Computed values

crystal & space group & functional & result \\
\hline
tetragonal CdCs$_2$F$_5$ & P4/mmm & r²SCAN & number of electrons in occupied 5p states per Cs atom 6.0; mean energy of the filled cesium 5p states measured from the Fermi level -5.38 eV; number of electrons in occupied 4d states per Cd atom 9.7; mean energy of the filled cadmium 4d states measured from the Fermi level -6.12 eV; number of electrons in occupied 2p states per F atom 5.7; mean energy of the filled fluorine 2p states measured from the Fermi level -1.87 eV \\
SrZnNpO5 & C2/c & r²SCAN+U & number of electrons in occupied 3d states per Zn atom 9.9; occupied Zn 3d band center relative to the valence band maximum -4.55 eV; number of electrons in occupied 6d states per Np atom 1.7; occupied Np 6d band center relative to the valence band maximum -3.32 eV; number of electrons in occupied 5f states per Np atom 3.5; occupied Np 5f band center relative to the valence band maximum -1.43 eV \\
PuSe2IBr & P-1 & r²SCAN+rVV10 & number of electrons in occupied 6d states per Pu atom 2.3; number of electrons in occupied 5f states per Pu atom 5.1; occupied Pu 5f band center relative to the valence band maximum -1.27 eV; number of electrons in occupied 4p states per Se atom 4.1; occupied Se 4p band center relative to the valence band maximum -2.35 eV; number of electrons in occupied 5p states per I atom 5.1 \\
monoclinic MoNb$_9$O$_{25}$ & C2 & r²SCAN+U & number of electrons in occupied 4d states per Nb atom 2.5; mean energy of the filled niobium 4d states measured from the Fermi level -6.28 eV; number of electrons in occupied 4d states per Mo atom 3.3; mean energy of the filled molybdenum 4d states measured from the Fermi level -6.79 eV; number of electrons in occupied 2p states per O atom 4.8; mean energy of the filled oxygen 2p states measured from the Fermi level -5.10 eV \\
rhombohedral O$_{24}$P$_6$Sb$_3$V & R3 & r²SCAN+U & number of electrons in occupied 3p states per P atom 1.0; occupied P 3p band center relative to the valence band maximum -7.16 eV; number of electrons in occupied 2p states per O atom 4.9; occupied O 2p band center relative to the valence band maximum -4.81 eV \\
ScIrGa4Al & P4/mmm & r²SCAN & number of electrons in occupied 4p states per Ga atom 2.1; mean energy of the filled gallium 4p states measured from the Fermi level -4.05 eV; number of electrons in occupied 3p states per Al atom 2.1; mean energy of the filled aluminum 3p states measured from the Fermi level -3.83 eV \\
tetragonal Br$_4$PdSr & I$\bar{4}$m2 & r²SCAN+rVV10 & number of electrons in occupied 4d states per Pd atom 8.9; occupied Pd 4d band center relative to the valence band maximum -1.74 eV; number of electrons in occupied 4p states per Br atom 5.5; occupied Br 4p band center relative to the valence band maximum -2.23 eV \\
cubic BaCsF$_6$Rh & F$\bar{4}$3m & r²SCAN & number of electrons in occupied 5p states per Cs atom 5.9; occupied Cs 5p band center relative to the valence band maximum -6.15 eV; number of electrons in occupied 5p states per Ba atom 6.0; occupied Ba 5p band center relative to the valence band maximum -11.94 eV; number of electrons in occupied 4d states per Rh atom 7.1; occupied Rh 4d band center relative to the valence band maximum -1.87 eV \\
tetragonal MgOSc$_2$Ti & P4/mmm & r²SCAN & number of electrons in occupied 3d states per Sc atom 2.0; mean energy of the filled scandium 3d states measured from the Fermi level -1.57 eV; number of electrons in occupied 3d states per Ti atom 3.0; mean energy of the filled titanium 3d states measured from the Fermi level -1.19 eV; number of electrons in occupied 2p states per O atom 5.0; mean energy of the filled oxygen 2p states measured from the Fermi level -6.91 eV \\
BaBiO3 & R-3 & r²SCAN & number of electrons in occupied 5p states per Ba atom 5.9; mean energy of the filled barium 5p states measured from the Fermi level -12.25 eV; number of electrons in occupied 6s states per Bi atom 1.5; mean energy of the filled bismuth 6s states measured from the Fermi level -9.29 eV; number of electrons in occupied 6p states per Bi atom 1.2; mean energy of the filled bismuth 6p states measured from the Fermi level -4.79 eV \\
Pd5CuAl6 & Cmmm & r²SCAN & number of electrons in occupied 4d states per Pd atom 9.4; mean energy of the filled palladium 4d states measured from the Fermi level -4.22 eV; number of electrons in occupied 3d states per Cu atom 9.7; mean energy of the filled copper 3d states measured from the Fermi level -3.87 eV; number of electrons in occupied 3p states per Al atom 2.2; mean energy of the filled aluminum 3p states measured from the Fermi level -4.36 eV \\
monoclinic CrLa$_2$MgO$_6$ & C2/m & r²SCAN+U & number of electrons in occupied 5d states per La atom 1.1; occupied La 5d band center relative to the valence band maximum -3.09 eV; number of electrons in occupied 4f states per La atom 0.2; occupied La 4f band center relative to the valence band maximum -2.17 eV; number of electrons in occupied 3d states per Cr atom 3.9; occupied Cr 3d band center relative to the valence band maximum -3.10 eV \\
C13H9N2O3ReS & P-1 & r²SCAN+rVV10 & number of electrons in occupied 2p states per C atom 2.5; occupied C 2p band center relative to the valence band maximum -5.79 eV; number of electrons in occupied 2p states per O atom 4.5; occupied O 2p band center relative to the valence band maximum -6.31 eV; number of electrons in occupied 3p states per S atom 4.7; occupied S 3p band center relative to the valence band maximum -1.83 eV \\
orthorhombic Ga$_5$Zr$_3$ & Cmcm & r²SCAN & number of electrons in occupied 4d states per Zr atom 3.2; mean energy of the filled zirconium 4d states measured from the Fermi level -2.12 eV; number of electrons in occupied 4s states per Ga atom 1.0; mean energy of the filled gallium 4s states measured from the Fermi level -6.84 eV; number of electrons in occupied 4p states per Ga atom 2.2; mean energy of the filled gallium 4p states measured from the Fermi level -3.37 eV \\
monoclinic Ag$_5$Sb & C2/m & r²SCAN & number of electrons in occupied 4d states per Ag atom 9.9; mean energy of the filled silver 4d states measured from the Fermi level -4.93 eV; number of electrons in occupied 5s states per Sb atom 1.8; mean energy of the filled antimony 5s states measured from the Fermi level -9.54 eV; number of electrons in occupied 5p states per Sb atom 3.9; mean energy of the filled antimony 5p states measured from the Fermi level -3.70 eV \\
C11H14ClNOS & P21 & r²SCAN+rVV10 & number of electrons in occupied 2p states per N atom 3.4; occupied N 2p band center relative to the valence band maximum -3.37 eV; number of electrons in occupied 3p states per S atom 2.6; occupied S 3p band center relative to the valence band maximum -4.67 eV; number of electrons in occupied 3p states per Cl atom 5.1; occupied Cl 3p band center relative to the valence band maximum -3.31 eV \\